Crystal	Symmetry	Functional	Energy relative to competing phases [meV atom⁻¹]
NaTl3Ag2Mg2Hg2S10	C222, No. 21	r2SCAN	31
MnGaO3	P-1, No. 2	r2SCAN	17